Within r²SCAN, ScHf4N6 (C2/m) is found to have a net magnetic moment of 0.00 μB/atom.
Within r²SCAN, Gd3In (Pm-3m) is found to have a net magnetic moment of 5.83 μB/atom.
CaV2O6 (calcium vanadium oxide) (C2/m) was studied in HSEsol, where its net magnetic moment equals 0.00 μB/atom.
Within r²SCANh, InGa35N36 (indium gallium nitride) (P3m1) is found to have a net magnetic moment of 0.00 μB/atom.
Within r²SCAN, BaAg4As2 (barium silver arsenide) (P42/mnm) is found to have a net magnetic moment of 0.00 μB/atom.
Within r²SCAN, B2 LuAu (Pm-3m) is found to have a net magnetic moment of 0.00 μB/atom.
Mo7SF48 (Im-3m) was studied in HSE06+D3, where its net magnetic moment equals 0.00 μB/atom.
Within r²SCAN+rVV10, BaAs3 (C2/m) is found to have a net magnetic moment of 0.00 μB/atom.
Within r²SCAN, intermetallic PdAuPb (Cmcm) is found to have a net magnetic moment of 0.00 μB/atom.
Within r²SCAN, CdZn4Te5 (cadmium zinc telluride) (I-4) is found to have a net magnetic moment of 0.00 μB/atom.
Li6V2O7 (P-1) was studied in r²SCAN+rVV10, where its net magnetic moment equals 0.00 μB/atom.
Within r²SCAN, CuVO3 (copper vanadium oxide) (C2/c) is found to have a net magnetic moment of 0.00 μB/atom.
Within r²SCAN, Ti6Sn2As (titanium tin arsenide) (P-62m) is found to have a net magnetic moment of 0.00 μB/atom.
Pr2Co2Al (Immm) was studied in PBEsol (remark: 4f moments left out), where its net magnetic moment equals 0.00 μB/atom.
BiCuP2Se6 (R-3) was studied in r²SCAN+rVV10, where its net magnetic moment equals 0.00 μB/atom.
Within r²SCAN, Mn5As4 (Cmc21) is found to have a net magnetic moment of 0.41 μB/atom.
Ba8Ni7SnF32 (barium nickel tin fluoride) (P1) was studied in r²SCAN+U (remark: the magnetic order is undecided), where its net magnetic moment equals 0.04 μB/atom.
Bi11CrF36 (bismuth chromium fluoride) (C2) was studied in PBEsol (remark: the magnetic order is undecided), where its net magnetic moment equals 0.06 μB/atom.
Within r²SCAN+rVV10, CdCu2GeSe2Te2 (C2) is found to have a net magnetic moment of 0.00 μB/atom.
intermetallic PtPb (P63/mmc) was studied in r²SCAN, where its net magnetic moment equals 0.00 μB/atom.
Within HSEsol, Cd7ZnIn16Br32 (cadmium zinc indium bromide) (C2/m) is found to have a net magnetic moment of 0.00 μB/atom.
InGaN2 (indium gallium nitride) (I-42d) was studied in HSE06, where its net magnetic moment equals 0.00 μB/atom.
Within r²SCAN+rVV10, Pr4EuN5 (R-3m) (remark: 4f moments left out; the magnetic order is undecided) is found to have a net magnetic moment of 0.60 μB/atom.
Within r²SCAN, As3CuOSm2 (Pnma) (remark: 4f moments left out) is found to have a net magnetic moment of 0.00 μB/atom.
Within r²SCAN, Au2PbP2 (gold lead phosphide) (Cmcm) is found to have a net magnetic moment of 0.00 μB/atom.
Within r²SCAN, intermetallic CaAg2Bi2 (P4/nmm) is found to have a net magnetic moment of 0.00 μB/atom.
Within r²SCAN, MgO (Pm-3m) is found to have a net magnetic moment of 0.00 μB/atom.
Al2GeS (P-4m2) was studied in r²SCAN, where its net magnetic moment equals 0.00 μB/atom.
tolovkite (IrSSb) was studied in HSE06, where its net magnetic moment equals 0.00 μB/atom.
Within r²SCAN, GeO6Ta2 (Pnma) is found to have a net magnetic moment of 0.00 μB/atom.
Ruddlesden-Popper CoNdO4Sr (I4mm) was studied in r²SCAN (remark: 4f moments left out), where its net magnetic moment equals 0.00 μB/atom.
Within HSE06, ErBi2O4Cl (P4/mmm) (remark: 4f moments left out) is found to have a net magnetic moment of 0.00 μB/atom.